Calculated properties

| Crystal | Symmetry | Case | Theory | net spin moment [μ_B/atom] |
|---|---|---|---|---|
| MnHgF2 | C2/m, No. 12 | +3% equibiaxial strain in (001), other strain components zero | HSE06 hybrid DFT | 0.00 |